## ZrMoGaC in No. 156
PBEsol results
volume: 14.6 Å^3/atom

## Tl₂TaSBr₅ in No. 107
r2SCAN results
volume: 31.0 Å^3/atom